| formula | symmetry | system | method | remark | energy of substitution [eV] |
|---|---|---|---|---|---|
| V4In2CN | P-3m1 | O_C defect, 1 out of 4 | LDA | doubtful: it includes the strain energy of another functional's geometry | -2.43 |
| CdS | Pmmn | Se_S defect (site 1 of 2), 1 out of 12 | PBEsol | - | 0.19 |
| beta1-Cu3Al | Fm-3m | Ge_Al defect, 1 out of 8 | PET-OMAD-S (machine-learned potential) | - | 0.68 |
| MgHfZn11 | P-1 | Ga substituting for Zn (next to 10 Zn), 1 in 22 | PET-OMat-S (machine-learned potential) | - | 0.18 |